- InGa5P4As2 in P3m1, on the lattice of InAl5P4As2: r²SCAN wavenumber of the lowest-lying optical phonon at the Brillouin zone centre (negative if imaginary) 38.84 cm-1
- rhombohedral H3SBr in R3m, uniaxially strained by +1.5% along [1-100]: rVV10 wavenumber of the lowest-lying optical phonon at the Brillouin zone centre (negative if imaginary) 118.0 cm-1
- hexagonal-diamond Ge in P63/mmc, uniaxially strained by +1% along [1-100]: MACE-MPA-0 (machine-learned potential) wavenumber of the lowest-lying optical phonon at the Brillouin zone centre (negative if imaginary) 75.78 cm-1
- tetragonal AlGa2In2As5 in I-4m2, (001) biaxial strain, ε = +1.6%: r²SCAN wavenumber of the lowest-lying optical phonon at the Brillouin zone centre (negative if imaginary) 50.42 cm-1
- tetragonal ordered In0.8Al0.2Sb in I-4: PET-OMat-S (machine-learned potential) wavenumber of the lowest-lying optical phonon at the Brillouin zone centre (negative if imaginary) 45.99 cm-1, lattice thermal conductivity at 300 K, averaged over x, y and z 8.217 W/mK, κL (⊥ c, 300 K) 8.483 W/mK, c-axis lattice thermal conductivity at 300 K 7.684 W/mK, directionally averaged lattice thermal conductivity at 300 K without isotope scattering 8.246 W/mK
- trigonal ordered Sn0.25Si0.25Ge0.5 in P3m1: LDA wavenumber of the lowest-lying optical phonon at the Brillouin zone centre (negative if imaginary) 35.97 cm-1
- tetragonal SnGaMg5 in P4/mmm: PET-OMAD-S (machine-learned potential) wavenumber of the lowest-lying optical phonon at the Brillouin zone centre (negative if imaginary) 77.78 cm-1
- Ta5In3 in Cmmm: PET-OMat-S (machine-learned potential) wavenumber of the lowest-lying optical phonon at the Brillouin zone centre (negative if imaginary) 83.61 cm-1
- monoclinic In2Sr3As4 in C2/m: PET-OMAD-S (machine-learned potential) wavenumber of the lowest-lying optical phonon at the Brillouin zone centre (negative if imaginary) 54.52 cm-1
- orthorhombic GaNb in Cmcm: HSE06 wavenumber of the lowest-lying optical phonon at the Brillouin zone centre (negative if imaginary) 90.26 cm-1
- orthorhombic MoWTa2P4 in Pmm2: GGA-PBEsol wavenumber of the lowest-lying optical phonon at the Brillouin zone centre (negative if imaginary) 73.89 cm-1, e-ph coupling constant 0.280, electronic mean free path at T = 300 K 7.871 nm
- gamma′-GaNi3: GGA-PBEsol wavenumber of the lowest-lying optical phonon at the Brillouin zone centre (negative if imaginary) 181.4 cm-1
- rhombohedral RhPbCl6 in R-3m: GGA-PBEsol wavenumber of the lowest-lying optical phonon at the Brillouin zone centre (negative if imaginary) -26.68 cm-1
- hexagonal VTa5N6 in P-6: PET-OMAD-S (machine-learned potential) wavenumber of the lowest-lying optical phonon at the Brillouin zone centre (negative if imaginary) 156.1 cm-1
- hexagonal GaCdBa in P63/mmc, in the unit cell of BaCdSn: PET-OMAD-S (machine-learned potential) wavenumber of the lowest-lying optical phonon at the Brillouin zone centre (negative if imaginary) 29.36 cm-1
- tetragonal GaMnSi in I4/mmm, (001) biaxial strain, ε = -2%: SevenNet-0 (machine-learned potential) (remark: doubtful: it relaxed to a cell whose proportions differ from the given one's by over 8%) wavenumber of the lowest-lying optical phonon at the Brillouin zone centre (negative if imaginary) 47.61 cm-1